r²SCAN on r²SCAN+rVV10 geometries run on Si(100)-(2×1), with one F on each dimer atom, Zr atom (in C8H24N4Zr; bonded to 4 N, and to 2 F of the surface) of reacted Zr(NMe2)4 (split into C4H12F2N2Zr (with F2 from the slab, with no bond to the surface) and 2 × C2H6N (on Si)), coverage 0.85 per nm² (remark: other products may be lower) finished: initial-state Bader charge of Zr (no core hole) = 2.51 e, Zr Bader charge (core-hole state, incl. hole charge) = 2.48 e, Bader electron gain ΔN of the adsorbate in response to core ionization (overestimates the transferred charge) = 0.34
r²SCAN on r²SCAN+rVV10 geometries run on (001)-oriented monoclinic ZrO2 after surface hydroxylation (7.5 × 10¹⁴ OH/cm² in bridging sites), surface Zr atom (bonded to 6 O, and to N of the adsorbate; 1.0 Å below the adsorbate-free surface's top heavy atom) beside the adsorbed product of the step O-H* + Zr(NEtMe)4 → O-Zr(NEtMe)3* + HNEtMe, adsorbed at an areal density of 0.93/nm² (remark: the product may have lower forms) finished: initial-state Bader charge of Zr (no core hole) = 2.64 e, Zr Bader charge (core-hole state, incl. hole charge) = 2.66 e